Simulation summary

TiNiP in P2$_1$/m, No. 11 by r²SCAN -> average Bader volume per Ti atom 9.5 Å^3, average Bader volume per Ni atom 11.3 Å^3, average Bader volume per P atom 16.3 Å^3
HgCd$_2$In$_2$Br$_6$ in P2/m, No. 10 by r2SCAN+rVV10 -> calculated E$_g$^SOC 0.00 eV
C$_6$H$_5$BKN$_3$ in P$\bar{1}$, No. 2 by r2SCAN+rVV10 -> E above hull 319 meV per atom, E$_{coh}$ 5.06 eV atom⁻¹, ρ 1.33 g/cc
BaNiGa3 in Cmcm by r²SCAN -> ε″ (interband, 3 eV) 12, ε″ (interband, 5 eV) 7.0
CrP2S7 in C2 by r2SCAN+rVV10 -> magnetic moment at the Cr site 2.41 μ_B
Ti$_2$V$_2$Ga$_3$ in Cmmm, No. 65 by r²SCAN -> ρλ along the worst axis 17.0 ×10⁻¹⁶ Ω m², current spin polarization -6 %
In$_3$Sn$_3$Bi in P$\bar{1}$, No. 2 by r²SCAN -> Sn 5p orbital occupancy per atom 2.4, occupied Sn 5p band center relative to the Fermi level -2.86 eV, Bi 6s orbital occupancy per atom 1.8, occupied Bi 6s band center relative to the Fermi level -10.85 eV, Bi 6p orbital occupancy per atom 3.1, occupied Bi 6p band center relative to the Fermi level -2.88 eV
ScTiRuRh in P4mm, No. 99 by r²SCAN -> ε″ (interband, 0.5 eV) 69, ε″ (interband, 0.75 eV) 47, ε″ (interband, 1 eV) 43, ε″ (interband, 1.25 eV) 36, ε″ (interband, 1.5 eV) 29, ε″ (interband, 2 eV) 19
RbHgRuBr$_6$ in P312, No. 149 by r2SCAN+rVV10 -> formation energy per atom -0.76 eV atom⁻¹
Cs2Ga2TeS3 in Cm by r2SCAN+rVV10 shifted to the HSE06 gap -> refractive index n (λ → ∞) 2.09, ε$_{inf}$ 4.35, refractive index n (λ = 589 nm) 2.17, zero-frequency electronic birefringence Δn(0) 0.158, optical birefringence at 589 nm 0.185, Abbe number (ν$_d$) 17
SrSiF in R$\bar{3}$m, No. 166 by r²SCAN -> rigidity modulus 42.2 GPa, Young's modulus 104 GPa, Poisson's coefficient ν 0.23, ρ 3.60 g/cc, modulus of hydrostatic compression 65.1 GPa, universal elastic anisotropy (A$_U$) 0.06
CsCl-type SmCd in Pm-3m by r²SCAN -> compression modulus 56 GPa